Within TASK, Na2CaHfTe4 (#10) (external pressure of 4 GPa) is found to have a calculated band-gap energy of 0.8 eV.

Within optB86b-vdW, Be4SO3 (#38) ((001) plane strained biaxially by +2%, remaining dimensions unchanged) is found to have a strain energy of 7.511 meV atom⁻¹ and an avg. in-plane stress (+ = tension) of 6.774 GPa.

Ba3Mg3Sb2AsH3 (#146) was studied in HSE06 hybrid DFT, where its ΔEf equals -0.9 eV atom⁻¹.

Sc2Zr2Cd (I4/mmm) was studied in rev-vdW-DF2, where its cell volume per atom equals 22 Å3/atom.

Within DFT (PBEsol), GdSnAl3 (I4mm) is found to have a cell volume per atom of 21 Å3/atom.

BaMgIn3 (I-4m2) (-1% biaxial strain in the (001) plane) was studied in r²SCAN+D3(BJ)-ATM+SOC, where its density of states N(E) averaged over approximately EF ± 0.2 eV equals 0.288 states/eV per atom, its strain energy equals 1.448 meV atom⁻¹ and its avg. in-plane stress (+ = tension) equals -0.842 GPa.

cubic perovskite strontium metasilicate was studied in DD-r²SCANH, where its calculated band-gap energy equals 6.4 eV.

Ca2ZnGa (#225) was studied in DFT (PBEsol) (remark: doubtful: two programs disagree under PBEsol), where its electrical resistivity at 300 K equals 25 μΩ cm.

Within MACE-MPA-0 (machine-learned potential), Ge3C (#166) ((0001) in-plane biaxial strain of +0.8%) is found to have a cell volume per atom of 18 Å3/atom.

Al3Au4Sn (Im-3m) was studied in OFR2, where its density of states N(E) averaged over approximately EF ± 0.2 eV equals 0.403 states/eV per atom.

Cs2FeCdC6N6 (#225) (external pressure of 2 GPa) was studied in HSE06 hybrid DFT, where its cell volume per atom equals 19 Å3/atom.

Sc3As2 (R-3m) was studied in PET-OMAD-S (machine-learned potential), where its elastic modulus C44 equals 39.02 GPa, its Poisson's ratio νH in the Hill approximation equals 0.283, its longitudinal sound speed in the polycrystalline material equals 5.048 km s⁻¹, its polycrystalline transverse sound velocity equals 2.778 km s⁻¹ and its Debye temperature (elastic) equals 330.8 K.

Within PET-OMat-S (machine-learned potential), Gd3Rb2TlS6 (#12) is found to have a Voigt–Reuss–Hill shear modulus of 25.46 GPa, a polycrystalline Young's modulus (Hill) of 63.45 GPa, an ω_max(Γ) of the simulation cell of 254.2 1/cm, a mixing enthalpy with respect to R-3m GdTlS2 and R-3m GdRbS2 of -3.324 meV atom⁻¹, a Poisson's ratio νH in the Hill approximation of 0.246 and a longitudinal sound speed in the polycrystalline material of 3.829 km s⁻¹.

InSnAs (#216) was studied in DFT-LDA, where its softest optical mode frequency at q = 0 (negative if unstable) equals 63.85 1/cm.

Within DFT (PBEsol), Sn2GeSi9 (#156) is found to have a Debye temperature (elastic) of 413.5 K.

InGa3Al2As6 (Cm) was studied in HISS+SOC, where its calculated band-gap energy equals 1.7 eV.

Within rVV10, Ta2MoSe4Te2 (#156) is found to have a cell volume per atom of 25 Å3/atom.

Cd2InPN4 (#31) was studied in r²SCAN+D4, where its softest optical mode frequency at q = 0 (negative if unstable) equals 72.04 1/cm.

Within DFT-LDA, ordered Mg0.25Cd0.25Zn0.5Te (#115) is found to have a calculated band-gap energy of 1.0 eV.

Within DFT (PBEsol), Y2Pt2Cu (#71) is found to have a softest optical mode frequency at q = 0 (negative if unstable) of 74.77 1/cm, an electron-phonon coupling constant λ of 0.269 and an electron MFP at 300 K of 8.176 nm.

WCoCu (#44) (lattice parameters set to WCoPt values) was studied in HSE06 hybrid DFT, where its density of states N(E) averaged over approximately EF ± 0.2 eV equals 0.495 states/eV per atom and its Fermi-surface average of vF equals 4.635 10⁵ m/s.

Within PET-OMAD-S+D3(BJ) (machine-learned potential), ordered Sc0.25Ga0.25Al0.5N (#160) is found to have a ΔEf of -1.3 eV atom⁻¹.

BaFe2SbAs (#107) was studied in HSE06 hybrid DFT (remark: doubtful: a missing or small moment may come from starting with too little spin, or none), where its ΔEf equals 0.2 eV atom⁻¹.

Within PET-OMAD-S (machine-learned potential), Ir2Cu (I4/mmm) (remark: without LO-TO splitting) is found to have a highest optical phonon frequency at Γ of 225 1/cm.

Within DFT-LDA, ordered Ga0.25Al0.75P0.25Sb0.75 (#160) is found to have a cell volume per atom of 26 Å3/atom.

Within DFT (PBEsol), wurtzite-derived Zn3MoN4 ((001) in-plane biaxial strain of -2%) is found to have a softest optical mode frequency at q = 0 (negative if unstable) of 103.5 1/cm, a mean clamped-ion dielectric constant of 7.876 and a static refractive index n(0) averaged over directions of 2.806.

Within MS-PBEl, Ti2NiH2 (I4/mmm) is found to have a density of states N(E) averaged over approximately EF ± 0.2 eV of 0.883 states/eV per atom.

Within r²SCAN+D3(BJ), CsHO (Cmc21) (+1.5% biaxial strain in the (001) plane) is found to have a cell volume per atom of 18 Å3/atom.

Within BEEF-vdW, La2ZnO4 (I4/mmm) is found to have a Debye temperature (elastic) of 383.5 K.

NbIr3 (Pm-3m) (+2% uniaxial strain along [111]) was studied in r2SCAN meta-GGA (remark: without LO-TO splitting), where its highest optical phonon frequency at Γ equals 177 1/cm.

Within N12, Ti6SeO5 (#189) is found to have a cell volume per atom of 11 Å3/atom.

Within r2SCAN meta-GGA, TaRu5Al4 (P4/mmm) (remark: without LO-TO splitting) is found to have a highest optical phonon frequency at Γ of 364 1/cm.